DFT results

ZnTiF6 in Fm-3m was studied in HSE, where its theoretical band-gap energy equals 6.76 eV. Within GGA-PBEsol, Ni3AuC in Pm-3m is found to have a formation energy of 0.06 eV atom⁻¹. Na2YAsO4 in P2/m was studied in MACE-MPA-0 (machine-learned potential), where its lowest optical phonon frequency at Γ (imaginary shown as negative) equals -240.9 cm^-1. Within r2SCAN+rVV10, Co5Pd3 in R3m (remark: doubtful: it includes the strain energy of another functional's geometry) is found to have a formation energy of 0.07 eV atom⁻¹. Al4ZrGeO10 in Amm2 was studied in rigid-ion Morse (force field), where its Voigt–Reuss–Hill shear modulus equals 83.17 GPa, its Young's modulus (Voigt–Reuss–Hill average) equals 220.7 GPa, its Poisson's ratio (Voigt–Reuss–Hill average) equals 0.327, its longitudinal sound velocity v_l (polycrystalline) equals 8.686 km/s, its isotropic aggregate V_S equals 4.408 km/s and its θ_D from the mean sound velocity equals 672.4 K. Within r²SCAN, MgCd3Se4 in P21/m is found to have a volume per atom of 22.4 Å³/atom. Within SevenNet-l3i5 (machine-learned potential), Li4MnPd5 in P4/mmm (remark: not the ground state) is found to have a Voigt–Reuss–Hill shear modulus of 30.23 GPa, a Young's modulus (Voigt–Reuss–Hill average) of 81.15 GPa, an elastic constant C11 of 104.0 GPa, an elastic constant C12 of 78.81 GPa, an elastic constant C13 of 78.09 GPa and an elastic constant C33 of 95.13 GPa. SrIr3Ga2 in P6/mmm was studied in GGA-PBEsol (remark: doubtful), where its mean density of states in a window of roughly ±0.2 eV centred on E_F equals 0.511 states/eV per atom. Ba3FeTa2O9 in P-3m1 (under biaxial strain of -1.5% in the (0001) plane) was studied in r²SCAN, where its magnetic moment equals 0.27 μB per atom. Within rev-vdW-DF2, Ti2GaC in R3m is found to have a mean density of states in a window of roughly ±0.2 eV centred on E_F of 0.338 states/eV per atom and a mean carrier speed at the Fermi energy of 4.223 10⁵ m/s. Within r²SCAN, Y3O2 in R-3m is found to have a Voigt–Reuss–Hill shear modulus of 52.77 GPa, a Young's modulus (Voigt–Reuss–Hill average) of 133.8 GPa, an elastic constant C11 of 176.9 GPa, an elastic constant C12 of 64.78 GPa, an elastic constant C13 of 55.38 GPa and an elastic constant C33 of 162.2 GPa. Within r2SCANh, RbY2TlSe4 in P-6m2 (under biaxial strain of -1% in the (11-20) plane) is found to have a theoretical band-gap energy of 2.54 eV. Within HSE, Fe5Co2Ni in R3m (under biaxial strain of +2.4% in the (0001) plane) is found to have a magnetic moment of 2.48 μB per atom. Within r²SCAN, Ba3Sc2Cr2As2O5 in I4/mmm (-3% (100) biaxial strain, out-of-plane dimension fixed) (remark: doubtful: two programs disagree under PBEsol) is found to have an energy difference ΔE with respect to the unstrained lattice of 20.63 meV atom⁻¹. Within GGA-PBEsol, Rh4AuCd3 in P4/mmm (on the lattice of Rh4AuIn3) is found to have a mean density of states in a window of roughly ±0.2 eV centred on E_F of 1.293 states/eV per atom. Within r²SCAN, CdHfF6 in P4/mmm (remark: doubtful: two programs disagree under PBEsol) is found to have a min. F–1NN distance of 1.902 Å. Within rMS-RPBEl, NiSbSn in R-3m is found to have a mean density of states in a window of roughly ±0.2 eV centred on E_F of 0.510 states/eV per atom. MnGaGe in P4/nmm (nonmagnetic calculation) was studied in r²SCAN (remark: doubtful), where its E − E_FM (FM-initialized reference) equals 687.6 meV per Mn atom. Mn4PdPt in Amm2 (on the lattice of Mn4PdNi) was studied in GGA-PBEsol, where its mean density of states in a window of roughly ±0.2 eV centred on E_F equals 1.031 states/eV per atom and its largest single-site spin moment (m_max) equals 0.110 μB. Within GGA-PBEsol, Hg3Zn2STe4 in R3m is found to have a volume per atom of 30.0 Å³/atom. MnCrB4 in P6/mmm was studied in HSEsol, where its magnetic moment equals 0.87 μB per atom. NbAuGa in P63/mmc was studied in SCAN, where its mean density of states in a window of roughly ±0.2 eV centred on E_F equals 0.561 states/eV per atom. Within r2SCAN+D3(BJ), Ta2PdS6 in C2/m is found to have a mean density of states in a window of roughly ±0.2 eV centred on E_F of 0.090 states/eV per atom. Within GGA-PBEsol, Fe2CuCo2NiGa2 in P-4m2 is found to have a theoretical band-gap energy of 0.00 eV.